First-principles data

- Bi2SnSe2Te2 (R3m), +0.8% isotropic strain within the (0001) plane: rVV10 energy relative to the unstrained structure 0.827 meV atom⁻¹, average in-plane normal stress (+ tensile, − compressive) 0.505 GPa
- Sr8RuIr3 (Pm-3m): rVV10 calculated bandgap energy 0.00 eV